DFT results

When the neutral O vacancy (next to 3 Mg and 1 Zn) in ordered Mg0.25Cd0.25Zn0.5O (P3m1, No. 156) (32-atom cell) is calculated with PBEsol, the average outward breathing displacement of the defect's nearest neighbours is -0.047 Å and the largest displacement magnitude among host-lattice atoms is 0.295 Å.
We ran PBEsol on the neutral Cu vacancy in PtCuAl4 (I422, No. 97) (24-atom cell) and found that its average outward breathing displacement of the defect's nearest neighbours is -0.028 Å and its largest displacement magnitude among host-lattice atoms is 0.091 Å.
When the neutral Se vacancy (site 2 of 2) in ordered PbS0.25Se0.5Te0.25 (Pmm2, No. 25) (32-atom cell) is calculated with PBEsol, the average outward breathing displacement of the defect's nearest neighbours is -0.094 Å and the largest displacement magnitude among host-lattice atoms is 0.222 Å.
We ran rev-vdW-DF2 on a neutral Se-on-S antisite defect (site 1 of 2) in ordered GeS0.5Se0.5 (Pmn21, No. 31) (32-atom cell) and found that its average outward breathing displacement of the defect's nearest neighbours is 0.084 Å and its largest displacement magnitude among host-lattice atoms is 0.088 Å.
We ran PBEsol on a neutral Ta-on-Se antisite defect in TaInSe2 (P3m1, No. 156) (36-atom cell) and found that its average outward breathing displacement of the defect's nearest neighbours is -0.022 Å and its largest displacement magnitude among host-lattice atoms is 0.209 Å.
When the neutral Mg vacancy in ordered Mg0.75Zn0.25O (Pm-3m, No. 221) (32-atom cell) is calculated with PBE, the average outward breathing displacement of the defect's nearest neighbours is 0.120 Å and the largest displacement magnitude among host-lattice atoms is 0.130 Å.
When a neutral N-on-C antisite defect in Nb3CN2 (P-6m2, No. 187) (24-atom cell) is calculated with PBEsol, the average outward breathing displacement of the defect's nearest neighbours is 0.003 Å and the largest displacement magnitude among host-lattice atoms is 0.012 Å.
We ran PBEsol on a neutral Al-on-In antisite defect (site 1 of 4) in In4Al2PSb5 (P3m1, No. 156) (36-atom cell) and found that its average outward breathing displacement of the defect's nearest neighbours is -0.131 Å and its largest displacement magnitude among host-lattice atoms is 0.133 Å.
We ran PBE on the neutral Si vacancy (9-fold site) in NbReSi (P31m, No. 157) (27-atom cell) and found that its average outward breathing displacement of the defect's nearest neighbours is -0.063 Å and its largest displacement magnitude among host-lattice atoms is 0.107 Å.
We ran r2SCAN+D3(BJ) on a neutral Sn-on-S antisite defect (next to 2 Ge and 1 Si) in ordered Sn0.25Si0.25Ge0.5SSe (Pm, No. 6) (24-atom cell) and found that its average outward breathing displacement of the defect's nearest neighbours is 0.067 Å and its largest displacement magnitude among host-lattice atoms is 0.391 Å.
We ran PBEsol on a neutral Sb-on-Te antisite in LaSbTe (P4/nmm) (24-atom cell) and found that its average outward breathing displacement of the defect's nearest neighbours is 0.009 Å and its largest displacement magnitude among host-lattice atoms is 0.032 Å.
We ran PBE+D3(BJ) on the neutral Ga vacancy (site 1 of 2) in gamma-gallium selenide (R3m, No. 160) (28-atom cell) and found that its average outward breathing displacement of the defect's nearest neighbours is -0.359 Å and its largest displacement magnitude among host-lattice atoms is 1.224 Å.
When the neutral Zr vacancy (site 1 of 2) in ordered Hf0.25Zr0.75O2 (Amm2, No. 38) (24-atom cell) is calculated with PBEsol, the average outward breathing displacement of the defect's nearest neighbours is 0.058 Å and the largest displacement magnitude among host-lattice atoms is 0.298 Å.
We ran PBEsol on the neutral O vacancy (next to 1 Nb and 2 V) in VNbO4 (P21/c, No. 14) (36-atom cell) and found that its average outward breathing displacement of the defect's nearest neighbours is 0.230 Å and its largest displacement magnitude among host-lattice atoms is 0.346 Å.
We ran PBE on the neutral N vacancy (next to 4 Al) in GaAl2N3 (P3m1, No. 156) (under +2% of biaxial strain in the (0001) plane ({111} on the underlying cubic axes), 24-atom cell) and found that its average outward breathing displacement of the defect's nearest neighbours is 0.004 Å and its largest displacement magnitude among host-lattice atoms is 0.067 Å.
When the neutral O vacancy (site 2 of 4) in ordered Sn0.75Ge0.25O2 (P2/m, No. 10) (24-atom cell) is calculated with PBE, the average outward breathing displacement of the defect's nearest neighbours is -0.020 Å and the largest displacement magnitude among host-lattice atoms is 0.266 Å.
We ran r²SCAN on the neutral Th vacancy in β-thorium tetrachloride (30-atom cell) (remark: doubtful: the cell, or its vacuum, may be too small for this result) and found that its average outward breathing displacement of the defect's nearest neighbours is 0.283 Å and its largest displacement magnitude among host-lattice atoms is 0.594 Å.
We ran r²SCAN on a neutral C vacancy (site 5 of 5) in Zr3WTiC5 (R3m) (30-atom cell) and found that its average outward breathing displacement of the defect's nearest neighbours is 0.164 Å.
We ran PBE on the neutral Lu vacancy in Li2LuIn (Fm-3m, No. 225) (32-atom cell) and found that its average outward breathing displacement of the defect's nearest neighbours is -0.395 Å and its largest displacement magnitude among host-lattice atoms is 0.395 Å.
When the neutral As vacancy in In3AsSb2 (P3m1, No. 156) (24-atom cell) is calculated with PBEsol, the average outward breathing displacement of the defect's nearest neighbours is -0.284 Å and the largest displacement magnitude among host-lattice atoms is 1.032 Å.
We ran PBEsol on a neutral N vacancy (site 4 of 8) in SiGe5N8 (Pm) (28-atom cell) and found that its average outward breathing displacement of the defect's nearest neighbours is -0.105 Å and its largest displacement magnitude among host-lattice atoms is 0.135 Å.
We ran r²SCAN on a neutral Hg-on-Cd antisite defect (site 2 of 4) in ordered Cd0.8Hg0.2Se0.4Te0.6 (Imm2, No. 44) (30-atom cell) and found that its average outward breathing displacement of the defect's nearest neighbours is 0.018 Å and its largest displacement magnitude among host-lattice atoms is 0.038 Å.
We ran r²SCAN on the neutral As vacancy (next to 3 Al and 1 In) in InGaAlAs3 (P3m1, No. 156) (24-atom cell) and found that its average outward breathing displacement of the defect's nearest neighbours is -0.163 Å and its largest displacement magnitude among host-lattice atoms is 0.875 Å.
We ran PBEsol on the neutral Si vacancy (site 1 of 2) in LaSi2NbO8 (I-4m2, No. 119) (36-atom cell) and found that its average outward breathing displacement of the defect's nearest neighbours is 0.405 Å and its largest displacement magnitude among host-lattice atoms is 1.000 Å.
When the neutral Se vacancy (site 3 of 4) in ordered W0.75Mo0.25Se2 (P-6m2, No. 187) (36-atom cell) is calculated with rev-vdW-DF2, the average outward breathing displacement of the defect's nearest neighbours is -0.085 Å and the largest displacement magnitude among host-lattice atoms is 0.093 Å.
When a neutral Cs-on-K antisite defect in ordered Cs0.5K0.5HF2 (I422, No. 97) (under +1.6% of biaxial strain in the (001) plane, 32-atom cell) is calculated with PBEsol, the average outward breathing displacement of the defect's nearest neighbours is 0.173 Å and the largest displacement magnitude among host-lattice atoms is 0.200 Å.
When the neutral Cu vacancy in CaCuO2 (P4/mmm, No. 123) (32-atom cell) is calculated with PBEsol, the average outward breathing displacement of the defect's nearest neighbours is 0.107 Å and the largest displacement magnitude among host-lattice atoms is 0.128 Å.
We ran PBE+D3(BJ) on the neutral Ta vacancy in TaMoS2Se2 (P3m1, No. 156) (24-atom cell) and found that its average outward breathing displacement of the defect's nearest neighbours is 0.026 Å and its largest displacement magnitude among host-lattice atoms is 0.138 Å.
We ran PBE on the neutral Co vacancy in cobalt distannide (I4/mcm, No. 140) (24-atom cell) and found that its average outward breathing displacement of the defect's nearest neighbours is 0.006 Å and its largest displacement magnitude among host-lattice atoms is 0.043 Å.
When the neutral Ba vacancy (site 1 of 2) in Ba3TaTi2O9 (Cmmm, No. 65) (30-atom cell) is calculated with PBEsol, the average outward breathing displacement of the defect's nearest neighbours is 0.053 Å and the largest displacement magnitude among host-lattice atoms is 0.183 Å.
We ran r²SCAN on the neutral C vacancy (next to 3 Hf and 3 Zr) in Hf2Zr2C3N (R3m, No. 160) (32-atom cell) and found that its average outward breathing displacement of the defect's nearest neighbours is 0.071 Å and its largest displacement magnitude among host-lattice atoms is 0.075 Å.
When the neutral Ni vacancy in L12 CoNi3 (Pm-3m, No. 221) (32-atom cell) is calculated with r²SCAN (remark: doubtful: the cells may be in different spin or electronic states, so their differences needn't come from the stated change), the average outward breathing displacement of the defect's nearest neighbours is -0.033 Å and the largest displacement magnitude among host-lattice atoms is 0.087 Å.